Crystal & Space group & Theory & mh* (⊥ bc plane) [mₑ] & Hole mass parallel to the c-axis [mₑ] & mh* along b [mₑ] \\
\hline
C12H16N2O4Se & C2 & r2SCAN+rVV10 & 2.0 & 8.7 & 19 \\